Q: What does r²SCAN+rVV10 give for AbbA–BccB–CbbC–BaaB-stacked 4L GaSe (sites lettered from the bottom, anions in capitals)?
A: The spacing between the facing atomic planes of layers 1 and 2 (from the bottom) is 3.309 Å, the spacing between the facing atomic planes of layers 2 and 3 (from the bottom) is 3.330 Å and the spacing between the facing atomic planes of layers 3 and 4 (from the bottom) is 3.309 Å.

Q: What does rev-vdW-DF2 give for a 6-layer stack of WS2 in AbA BcB AbA BcB CaC AbA stacking (sites lettered from the bottom, anions in capitals) (remark: not checked against measurements)?
A: The spacing between the facing atomic planes of layers 1 and 2 (from the bottom) is 3.051 Å, the spacing between the facing atomic planes of layers 2 and 3 (from the bottom) is 3.051 Å, the spacing between the facing atomic planes of layers 3 and 4 (from the bottom) is 3.051 Å, the spacing between the facing atomic planes of layers 4 and 5 (from the bottom) is 3.051 Å and the spacing between the facing atomic planes of layers 5 and 6 (from the bottom) is 3.051 Å.